formula, system, functional, remark, result
Si(001)-(2×1):H at an in-plane strain of −1.5%, "reaction H* + H* → H2(g) (recombinative desorption; both atoms leave one Si atom) with both atoms from the first of two neighbouring top atoms that aren't dimerised (SiH-H and SiH-H), surface supercell of 2.29 nm²", ωB97M-V//r2SCAN+rVV10 with a CCSD(T) cluster correction, r2SCAN+rVV10 missed its lab check on barriers; a higher saddle may lie on the way, activation barrier 2.21 eV; reverse barrier (from the adsorbed products) 0.41 eV
amorphous SiO2 with 4.1 OH per nm², "reaction C3H9Si* + H2 → C3H10Si + H* at a full inhibitor layer of (dimethylamino)trimethylsilane (bound by SiMe3(NMe2) + H* → SiC3H9* + C2H7N; 2.8 per nm²), 1.45 nm² cell", r2SCAN+rVV10, this method missed its lab check on layers' densities and losses; one patch of a glass that a learned potential made; the slab has a lower form, activation barrier (from the adsorbed state) 2.48 eV; transition-state energy (relative to the separated reactants) 2.46 eV; reaction energy (from the separated reactants to the adsorbed products) 0.83 eV; reaction energy (from the separated reactants to the separated products) 1.23 eV; desorption energy of the gaseous product 0.39 eV